Simulation summary

crystal; space group; system; functional; result
Co3P; P4/nmm; (001) surface; r²SCAN; surface energy 1.7 J/m2
monoclinic Y₂Hf₃N₆; C2/m; -; r²SCAN; "density 8.73 g/cm³; energy above competing phases 32 meV/atom; cohesive energy 7.02 eV/atom"